Relaxed structures from a DFT study of randomly placed V atoms on Rh sites in Rh (Fm-3m); 12.0 per 100 lattice sites

They can include metastable forms, forms that only their symmetry keeps from distorting, and reference structures, such as a clean host or a free molecule. Many lattices were held, and may come from another functional. Learned potentials proposed many of the starting structures, and made any amorphous part.

A periodic cell (183 Rh and 25 V atoms), relaxed in PBEsol with the lattice free:
208
Lattice="3.7684 -9.431 9.4139 3.7605 -7.5466 -11.2952 13.1731 5.6574 0.0054" pbc="T T T"
Rh 15.003 -1.924 -9.479
Rh 5.646 -7.536 -9.408
V 7.579 -5.727 -9.427
Rh 11.288 -5.629 -9.42
Rh 16.894 -3.773 -9.409
Rh 9.502 -3.749 -9.43
Rh 13.085 -3.745 -9.427
V 5.655 -9.428 -7.649
Rh 5.669 -5.648 -7.573
Rh 9.419 -5.643 -7.561
Rh 7.518 -3.807 -7.569
Rh 13.105 -1.916 -7.562
Rh 9.383 -9.431 -7.515
Rh 3.803 -7.563 -7.516
Rh 7.472 -7.573 -7.509
Rh 11.28 -7.561 -7.543
Rh 13.149 -5.624 -7.528
Rh 16.993 -5.638 -7.503
V 11.276 -3.855 -7.482
Rh 15.066 -3.773 -7.5
Rh 15.048 0.037 -7.513
Rh 7.414 -9.447 -5.658
Rh 11.282 -9.415 -5.661
Rh 9.396 -7.547 -5.657
Rh 7.478 -5.676 -5.655
Rh 11.28 -5.655 -5.661
Rh 15.052 -5.671 -5.651
Rh 9.439 -3.77 -5.675
Rh 13.186 -3.782 -5.677
Rh 17.01 -3.772 -5.678
Rh 15.07 -1.861 -5.655
Rh 13.196 0.007 -5.664
V 5.656 -11.366 -5.6
Rh 9.396 -11.318 -5.634
V 5.639 -7.58 -5.643
Rh 13.163 -7.53 -5.644
Rh 16.945 -7.508 -5.624
Rh 3.798 -5.669 -5.635
Rh 5.647 -3.802 -5.65
Rh 7.547 -1.873 -5.617
Rh 11.272 -1.897 -5.648
Rh 7.517 -11.304 -3.756
Rh 11.288 -11.302 -3.773
Rh 15.079 -11.348 -3.797
Rh 5.638 -9.423 -3.776
Rh 9.386 -9.424 -3.751
Rh 13.184 -9.436 -3.766
Rh 3.814 -7.522 -3.779
Rh 7.501 -7.538 -3.798
Rh 15.057 -7.509 -3.762
Rh 18.815 -7.545 -3.758
V 5.65 -5.66 -3.778
Rh 16.947 -5.657 -3.763
Rh 9.389 -5.639 -3.759
Rh 3.825 -3.782 -3.77
Rh 13.178 -1.895 -3.783
Rh 7.566 -0.012 -3.773
Rh 11.256 -0.027 -3.757
Rh 15.067 0.013 -3.785
Rh 13.208 1.868 -3.781
Rh 9.415 -13.206 -3.742
Rh 16.945 -9.441 -3.749
Rh 11.286 -7.554 -3.735
Rh 13.183 -5.654 -3.739
Rh 7.481 -3.768 -3.703
Rh 11.262 -3.753 -3.748
Rh 15.063 -3.795 -3.724
Rh 5.669 -1.89 -3.729
Rh 9.378 -1.895 -3.684
V 15.06 -13.27 -1.936
Rh 7.52 -13.203 -1.866
Rh 5.666 -11.288 -1.866
Rh 9.434 -11.317 -1.865
Rh 16.886 -11.346 -1.889
Rh 20.658 -11.307 -1.869
V 7.549 -9.432 -1.871
Rh 11.269 -9.434 -1.87
Rh 9.39 -7.581 -1.874
Rh 5.643 -7.546 -1.882
Rh 13.207 -7.545 -1.879
Rh 16.929 -7.538 -1.872
Rh 3.805 -5.643 -1.904
Rh 7.482 -5.648 -1.895
Rh 11.279 -5.632 -1.883
V 15.01 -5.645 -1.873
V 9.449 -3.868 -1.928
Rh 1.883 -3.784 -1.88
Rh 13.193 -3.796 -1.881
Rh 16.924 -3.772 -1.868
Rh 3.778 -1.924 -1.896
V 7.45 -1.818 -1.923
Rh 5.651 0.013 -1.887
Rh 13.198 0.002 -1.873
V 9.475 0.072 -1.929
Rh 11.279 1.884 -1.873
Rh 13.169 3.795 -1.869
Rh 9.418 -15.047 -1.816
Rh 11.274 -13.248 -1.794
Rh 13.22 -11.325 -1.849
V 18.812 -9.464 -1.844
Rh 15.064 -9.419 -1.849
V 5.602 -3.795 -1.85
Rh 11.177 -1.875 -1.844
Rh 15.064 -1.914 -1.845
Rh 7.627 -3.685 -0.138
Rh 5.7 -1.93 -0.067
Rh 7.609 -0.098 -0.09
Rh 7.515 -15.09 -0.004
V 9.396 -13.121 0
Rh 7.544 -11.335 -0.013
Rh 11.305 -11.338 0.005
V 15.065 -11.197 0
Rh 5.624 -9.408 -0.013
Rh 9.371 -9.442 -0.008
Rh 13.197 -9.435 0.02
Rh 16.956 -9.443 -0.016
Rh 7.515 -7.56 -0.015
Rh 18.838 -7.556 -0.02
V 3.776 -7.523 0.041
Rh 11.283 -7.531 0.017
Rh 15.037 -7.523 -0.015
Rh 5.641 -5.661 -0.016
Rh 13.189 -5.67 -0.016
Rh 16.922 -5.668 -0.007
Rh 9.41 -5.644 -0.007
Rh 3.782 -3.773 -0.009
Rh 11.26 -3.76 -0.008
Rh 15.059 -3.774 0.015
Rh 1.901 -1.888 -0.008
Rh 13.166 -1.891 0.001
Rh 15.073 -0.054 -0.007
Rh 3.767 0.019 0.021
Rh 11.262 -0.022 -0.014
Rh 5.65 1.91 -0.011
Rh 9.41 1.903 0.009
Rh 13.152 1.931 0.011
V 11.288 3.763 0.008
V 9.481 -1.896 0.145
Rh 7.56 -1.895 1.833
Rh 7.528 -13.219 1.905
Rh 5.657 -11.32 1.922
Rh 9.422 -11.347 1.855
Rh 13.207 -11.346 1.87
Rh 15.04 -9.455 1.923
Rh 7.54 -9.435 1.882
Rh 11.328 -9.438 1.929
Rh 5.607 -7.557 1.86
Rh 9.412 -7.561 1.91
Rh 13.183 -7.569 1.916
Rh 16.965 -7.544 1.897
Rh 3.767 -5.655 1.855
Rh 7.528 -5.65 1.883
Rh 11.269 -5.657 1.921
Rh 15.068 -5.671 1.888
Rh 1.866 -3.755 1.913
Rh 5.656 -3.761 1.867
Rh 9.41 -3.753 1.862
Rh 13.167 -3.786 1.9
Rh 16.933 -3.758 1.868
Rh 3.744 -1.888 1.912
Rh 11.304 -1.879 1.872
Rh 15.077 -1.885 1.876
Rh 5.63 0.019 1.873
Rh 9.415 -0.006 1.859
Rh 13.189 0.021 1.887
Rh 11.277 1.907 1.868
V 13.181 -9.437 3.743
V 18.784 -7.548 3.737
Rh 7.497 -11.342 3.762
Rh 5.62 -9.444 3.773
Rh 9.417 -9.388 3.792
Rh 3.77 -7.552 3.788
Rh 15.035 -7.553 3.8
Rh 7.544 -7.545 3.794
Rh 11.29 -7.513 3.805
Rh 5.658 -5.662 3.753
Rh 16.952 -5.673 3.796
Rh 13.162 -5.625 3.817
Rh 7.525 -3.779 3.752
Rh 11.318 -3.8 3.828
Rh 15.048 -3.754 3.804
Rh 3.709 -3.733 3.809
Rh 9.411 -1.889 3.766
Rh 13.187 -1.904 3.832
Rh 11.311 -0.037 3.776
Rh 15.057 0.014 3.793
Rh 9.434 -5.693 3.855
Rh 5.626 -11.316 5.64
V 9.321 -7.585 5.636
Rh 3.771 -5.635 5.648
Rh 15.078 -5.638 5.644
Rh 11.303 -1.922 5.639
Rh 7.535 -9.419 5.661
Rh 5.64 -7.583 5.65
Rh 13.161 -7.589 5.651
Rh 7.543 -5.66 5.65
V 11.269 -5.664 5.684
Rh 9.429 -3.795 5.656
V 16.937 -3.778 5.663
V 13.239 -3.717 5.663
Rh 15.067 -1.918 5.671
Rh 5.61 -9.417 7.534
Rh 3.752 -7.549 7.537
Rh 7.53 -7.524 7.531
Rh 11.292 -7.539 7.502
Rh 9.445 -5.662 7.496
Rh 13.174 -5.663 7.54
Rh 15.067 -3.78 7.523

A periodic cell (183 Rh and 25 V atoms), relaxed in PBEsol with the lattice free:
208
Lattice="3.7689 -7.5401 -11.2986 -11.3039 3.7717 -7.5326 7.5301 11.303 -3.7639" pbc="T T T"
Rh -0.034 5.733 -20.762
Rh -1.889 3.781 -20.715
Rh -3.772 3.77 -18.857
Rh -5.661 -1.941 -18.844
Rh -3.774 0.01 -18.829
Rh -1.885 1.878 -18.822
Rh 0.002 3.746 -18.803
Rh -1.864 5.657 -18.844
Rh 1.902 5.652 -18.803
Rh -0.018 7.54 -18.833
Rh -5.65 -3.775 -16.991
Rh -7.558 -1.957 -16.963
Rh -3.8 -1.9 -17.001
Rh -5.648 -0.001 -16.959
V -0.1 1.892 -17.038
Rh -1.891 7.54 -16.957
Rh -1.859 0.007 -16.945
Rh -3.757 1.884 -16.927
Rh 3.706 1.869 -16.922
Rh -1.848 3.749 -16.921
Rh 1.781 3.664 -16.863
Rh 5.614 3.818 -16.941
Rh 0.011 5.628 -16.929
V 3.764 5.646 -16.948
Rh -3.786 5.677 -16.94
Rh 1.925 7.505 -16.93
Rh -0.014 9.429 -16.938
Rh 0.096 0.076 -15.171
Rh -5.644 -1.895 -15.064
Rh -1.853 -1.871 -15.052
Rh 1.87 -1.882 -15.055
Rh -7.52 -0.005 -15.082
Rh -3.753 -0.014 -15.054
Rh 3.74 0.015 -15.067
Rh -5.672 1.906 -15.055
Rh -1.833 1.905 -15.106
Rh 5.645 1.868 -15.083
Rh -3.765 3.773 -15.057
Rh 3.753 3.769 -15.078
Rh -5.666 5.627 -15.056
Rh -1.869 5.639 -15.057
Rh 1.888 5.652 -15.087
Rh 5.645 5.668 -15.064
Rh 3.768 7.539 -15.065
Rh -3.772 7.574 -15.061
Rh -1.902 9.44 -15.063
Rh -3.744 -3.776 -15.04
Rh -0.008 -3.755 -15.039
V 1.951 1.903 -14.964
Rh 7.548 3.769 -15.048
V -0.066 3.869 -14.996
Rh 0.039 7.512 -15.039
Rh 1.893 9.392 -15.037
Rh 0.05 1.889 -13.273
Rh -0.01 -5.67 -13.167
Rh -1.878 -3.777 -13.189
Rh 1.87 -3.738 -13.189
Rh -3.751 -1.887 -13.197
V 0.009 -1.882 -13.176
V 3.763 -1.892 -13.174
Rh -5.657 0.003 -13.188
Rh -1.837 -0.003 -13.191
Rh 1.877 -0.023 -13.194
Rh 5.6 -0.04 -13.151
Rh -7.551 1.904 -13.21
Rh -3.786 1.892 -13.181
Rh 3.738 1.874 -13.156
Rh 7.553 1.909 -13.187
Rh -1.879 3.74 -13.189
Rh -5.673 3.771 -13.193
Rh 1.881 3.753 -13.213
Rh 5.655 3.781 -13.154
Rh -3.777 5.678 -13.207
Rh 0.014 5.66 -13.161
Rh 3.771 5.662 -13.187
Rh -1.88 7.536 -13.184
Rh -5.665 7.553 -13.191
V 1.89 7.558 -13.152
Rh 0.006 9.388 -13.19
Rh 3.729 9.375 -13.154
Rh -3.781 9.472 -13.196
Rh -1.916 11.325 -13.192
V 9.365 3.766 -13.133
Rh 7.52 5.665 -13.113
Rh 5.657 7.526 -13.116
V 1.918 1.862 -11.372
Rh 1.902 -5.697 -11.264
Rh 3.761 -3.768 -11.342
Rh -0.017 -3.733 -11.309
Rh -1.865 -1.871 -11.325
Rh 1.876 -1.896 -11.328
Rh 5.633 -1.902 -11.305
Rh -7.522 -0.018 -11.278
Rh -3.753 0.008 -11.289
Rh 3.742 -0.001 -11.296
Rh 0.018 0.056 -11.313
Rh -9.438 1.872 -11.298
Rh -5.628 1.879 -11.279
Rh -1.893 1.883 -11.254
Rh 5.663 1.881 -11.274
Rh 0.036 3.712 -11.294
Rh -7.548 3.797 -11.313
Rh -3.763 3.75 -11.258
Rh 3.769 3.787 -11.289
Rh 7.542 3.762 -11.316
Rh -1.863 5.647 -11.281
V 5.604 5.601 -11.306
Rh -5.659 5.653 -11.301
Rh 9.406 5.65 -11.313
Rh -3.768 7.522 -11.283
Rh 3.716 7.525 -11.299
V 7.571 7.596 -11.286
Rh -1.885 9.438 -11.289
Rh 1.859 9.394 -11.31
Rh -5.646 9.457 -11.316
Rh -3.816 11.319 -11.324
Rh 0.026 11.29 -11.291
Rh -1.895 13.199 -11.291
Rh 1.865 5.673 -11.218
Rh 0.027 7.536 -11.224
V -0.043 5.633 -9.476
Rh 7.507 5.683 -9.468
Rh 1.867 -3.771 -9.406
Rh -0.003 -1.904 -9.381
Rh 3.784 -1.873 -9.383
Rh -5.617 0.037 -9.429
Rh -1.879 0.029 -9.412
Rh 1.869 0.03 -9.441
Rh 5.629 -0.001 -9.395
V -0.048 1.829 -9.419
Rh -7.545 1.914 -9.407
V -3.753 1.855 -9.427
Rh 3.747 1.871 -9.4
Rh 1.806 3.71 -9.392
Rh -9.427 3.757 -9.396
Rh -5.65 3.766 -9.408
Rh -1.793 3.756 -9.42
Rh 5.636 3.781 -9.427
Rh -7.55 5.628 -9.408
Rh -3.772 5.663 -9.427
Rh 3.78 5.671 -9.403
Rh -5.671 7.516 -9.407
Rh -1.889 7.525 -9.4
Rh 5.668 7.535 -9.408
Rh 9.375 7.54 -9.417
V 1.932 7.583 -9.43
Rh -3.779 9.442 -9.411
Rh 0.015 9.394 -9.415
Rh 3.76 9.405 -9.399
Rh -1.874 11.322 -9.401
Rh 1.891 11.341 -9.388
Rh -0.015 13.209 -9.419
Rh -0.002 0.026 -7.559
Rh -1.876 1.912 -7.589
Rh -3.763 3.722 -7.551
V -11.253 3.755 -7.562
Rh 3.734 3.761 -7.551
Rh -1.846 5.619 -7.553
Rh 1.807 5.638 -7.594
Rh 0.024 7.52 -7.574
V 7.605 7.491 -7.609
V 5.577 9.497 -7.57
Rh -1.872 -1.887 -7.513
Rh 1.894 -1.901 -7.54
Rh -3.767 0.038 -7.52
V 3.808 -0.005 -7.528
Rh -5.623 1.876 -7.537
Rh 1.846 1.888 -7.538
V -7.55 3.772 -7.524
Rh -5.661 5.627 -7.518
Rh 5.677 5.711 -7.51
Rh -3.739 7.56 -7.481
Rh 3.817 7.569 -7.51
Rh -1.913 9.386 -7.465
Rh 1.893 9.407 -7.549
Rh -0.028 11.301 -7.476
Rh 3.763 11.31 -7.546
V -0.006 3.776 -7.413
V -3.778 1.877 -5.672
Rh -5.659 3.751 -5.674
Rh -1.904 3.76 -5.666
Rh -3.76 5.681 -5.65
Rh 0.018 5.658 -5.669
Rh 3.796 5.657 -5.672
V -1.833 7.451 -5.705
Rh 1.888 7.535 -5.66
Rh 7.454 9.331 -5.737
Rh 5.658 11.293 -5.655
Rh -0.009 -1.924 -5.596
Rh -1.873 0.017 -5.644
Rh 1.883 0.007 -5.639
Rh 0.012 1.888 -5.641
Rh 3.767 1.874 -5.638
Rh 1.881 3.717 -5.629
V 5.592 7.493 -5.563
Rh 3.816 9.397 -5.646
Rh -5.67 1.897 -3.78
Rh -1.907 1.887 -3.782
V 1.886 1.898 -3.791
Rh 0.002 3.776 -3.768
Rh 1.864 5.641 -3.754
Rh 3.76 7.535 -3.787
Rh 5.668 9.476 -3.76
Rh -0.025 -0.006 -3.741
Rh 3.754 3.759 -3.747
Rh 0.024 1.866 -1.876
Rh 1.866 3.753 -1.901
Rh 3.743 5.648 -1.903

A periodic cell (183 Rh and 25 V atoms), relaxed in PBEsol with the lattice free:
208
Lattice="0.0072 7.5331 11.295 -0.0018 -11.3071 7.5349 15.0689 0.006 0.0056" pbc="T T T"
Rh 3.758 0 0.014
Rh 7.53 -0.007 0.024
Rh 3.775 -1.879 1.873
Rh 15.058 -1.871 1.905
V 7.491 -1.835 1.891
V 11.34 -1.825 1.861
Rh 1.863 -0.005 1.896
Rh 5.699 -0.029 1.897
Rh 9.433 -0.025 1.889
Rh 13.152 -0.02 1.899
V 0.032 -3.732 3.659
Rh 7.576 -3.725 3.717
Rh 11.32 -3.747 3.733
Rh 9.421 -1.901 3.684
Rh 7.532 0 3.735
Rh 5.667 1.909 3.75
Rh 9.418 -5.62 3.781
Rh 3.747 -3.78 3.756
Rh 1.831 -1.926 3.781
Rh 5.664 -1.888 3.78
Rh 13.24 -1.909 3.815
Rh 0.004 -0.028 3.794
Rh 3.784 0.007 3.758
Rh 11.299 -0.019 3.757
Rh 1.889 1.895 3.765
Rh 9.421 1.889 3.775
Rh 13.176 1.882 3.767
Rh 5.648 -7.519 5.638
Rh 3.752 -5.689 5.627
Rh 11.349 -5.656 5.626
Rh 13.307 -3.852 5.559
Rh 1.812 -3.755 5.622
Rh 1.808 -7.515 5.65
Rh 9.43 -7.54 5.669
Rh 13.224 -7.49 5.668
V 0.048 -5.636 5.68
Rh 7.519 -5.639 5.683
Rh 5.638 -3.778 5.676
Rh 9.417 -3.773 5.663
Rh 3.757 -1.884 5.666
Rh 7.548 -1.908 5.664
Rh 11.315 -1.867 5.661
V 15.044 -1.828 5.718
Rh 1.883 -0.023 5.665
Rh 5.649 -0.005 5.663
Rh 9.444 0.001 5.666
Rh 13.179 -0.004 5.673
Rh 0.017 1.87 5.65
Rh 3.753 1.921 5.698
Rh 7.536 1.879 5.669
Rh 11.289 1.879 5.687
Rh 1.888 3.735 5.692
Rh 5.642 3.774 5.67
Rh 13.19 3.766 5.664
V 7.524 -3.713 7.444
Rh 1.882 -9.368 7.535
Rh 5.639 -9.401 7.545
Rh 9.42 -9.412 7.542
Rh 13.194 -9.412 7.548
Rh 1.832 -5.699 7.539
Rh 13.236 -5.666 7.5
Rh 0.011 -3.789 7.498
Rh 1.885 -1.872 7.511
Rh 5.651 -1.91 7.53
Rh 9.419 -1.902 7.525
Rh 13.185 -1.905 7.51
Rh 3.744 0.015 7.548
Rh 7.547 -0.021 7.54
V 11.323 0.05 7.528
V 1.889 1.836 7.495
Rh 5.64 1.895 7.535
Rh 9.436 1.865 7.529
Rh 13.192 1.887 7.539
V 3.854 3.828 7.524
Rh 7.518 3.766 7.536
Rh 11.307 3.778 7.536
V 15.016 -7.62 7.551
Rh 3.763 -7.519 7.564
Rh 7.517 -7.511 7.615
Rh 11.322 -7.493 7.567
Rh 5.702 -5.645 7.598
Rh 9.37 -5.636 7.565
Rh 11.301 -3.786 7.551
Rh 3.781 -3.738 7.592
Rh 0.005 0.031 7.553
Rh 0.043 3.695 7.558
Rh 1.897 3.727 9.34
Rh 3.761 -9.376 9.427
Rh 7.495 -9.398 9.418
Rh 11.328 -9.417 9.426
Rh 0.051 -9.345 9.392
V 1.955 -7.581 9.433
V 5.596 -7.614 9.422
Rh 9.419 -7.496 9.417
Rh 13.203 -7.523 9.412
Rh 0.049 -5.727 9.428
Rh 3.731 -5.656 9.446
V 7.596 -5.656 9.442
V 11.286 -5.668 9.429
Rh 1.867 -3.775 9.413
Rh 5.712 -3.767 9.406
Rh 9.399 -3.791 9.409
Rh 13.174 -3.761 9.426
V 3.801 -1.914 9.439
Rh 7.54 -1.891 9.421
Rh 15.054 -1.87 9.444
Rh 1.863 0.036 9.408
Rh 5.64 -0.017 9.405
Rh 9.439 -0.04 9.402
Rh 13.169 -0.012 9.398
Rh 3.738 1.903 9.361
Rh 7.543 1.882 9.42
Rh 11.312 1.856 9.395
Rh 13.205 3.747 9.411
Rh 5.632 3.758 9.399
Rh 9.422 3.77 9.432
Rh 0.046 5.663 9.393
Rh 3.748 5.667 9.388
Rh 7.532 5.652 9.42
Rh 11.299 5.671 9.402
Rh 11.295 -1.917 9.461
V 15.01 1.908 9.497
Rh 7.534 -7.513 11.244
Rh 5.659 -5.688 11.228
Rh 0.047 -7.505 11.291
Rh 3.722 -7.511 11.293
Rh 11.29 -7.503 11.267
Rh 13.187 -5.667 11.281
Rh 9.414 -5.645 11.266
Rh 3.767 -3.761 11.272
Rh 7.534 -3.759 11.289
Rh 11.309 -3.766 11.324
Rh 15.069 -3.757 11.301
Rh 1.893 -1.887 11.303
Rh 5.64 -1.868 11.276
V 9.438 -1.87 11.304
V 13.153 -1.895 11.285
Rh 0.023 -0.024 11.297
Rh 3.749 -0.014 11.294
Rh 7.557 -0.012 11.302
Rh 11.314 -0.036 11.277
Rh 1.897 1.893 11.277
Rh 5.644 1.888 11.317
Rh 9.411 1.908 11.295
Rh 13.217 1.886 11.279
Rh 3.784 3.768 11.261
Rh 15.071 3.76 11.281
Rh 5.678 5.649 11.308
Rh 1.894 5.68 11.283
Rh 13.177 5.664 11.302
Rh 11.291 7.504 11.316
V 1.889 -5.586 11.37
Rh 7.583 3.798 11.375
Rh 11.271 3.79 11.379
Rh 9.426 5.636 11.398
V 1.838 0.02 13.113
Rh 9.423 -7.523 13.192
Rh 3.754 -5.673 13.203
Rh 0.026 -5.649 13.172
Rh 7.509 -5.645 13.18
Rh 11.321 -5.625 13.216
Rh 1.898 -3.781 13.156
Rh 5.657 -3.761 13.172
Rh 9.434 -3.76 13.176
Rh 13.155 -3.758 13.163
Rh 7.569 -1.876 13.184
Rh 11.309 -1.874 13.161
Rh 15.062 -1.895 13.191
Rh 3.733 -1.821 13.199
Rh 5.616 -0.021 13.198
Rh 9.426 -0.025 13.159
Rh 13.209 -0.017 13.181
Rh 3.736 1.802 13.218
Rh 7.55 1.89 13.182
Rh 11.304 1.892 13.201
Rh 15.068 1.889 13.204
V 9.418 3.646 13.177
Rh 1.884 3.743 13.188
Rh 5.681 3.796 13.188
Rh 13.2 3.771 13.205
V 13.091 1.829 15.024
Rh 1.886 -5.659 15.066
Rh 5.649 -5.658 15.073
Rh 9.434 -5.639 15.076
Rh 13.157 -5.627 15.09
Rh 0.016 -3.769 15.067
Rh 3.723 -3.753 15.084
Rh 7.563 -3.765 15.065
V 11.327 -3.773 15.098
Rh 5.612 -1.873 15.068
Rh 9.419 -1.92 15.068
Rh 13.198 -1.907 15.065
Rh 1.903 -1.816 15.064
V 3.845 0.001 15.118
Rh 7.534 0.001 15.06
Rh 11.319 -0.001 15.057
Rh 15.065 0.056 15.082
Rh 1.862 1.874 15.064
Rh 5.64 1.871 15.06
V 1.885 -3.795 16.946
Rh 5.649 -3.775 16.943
Rh 9.443 -3.769 16.937
Rh 13.176 -3.766 16.945
Rh 0.01 -1.89 16.942
Rh 3.767 -1.901 16.942
Rh 7.537 -1.882 16.933
Rh 11.304 -1.905 16.91
Rh 0.047 -3.745 18.799
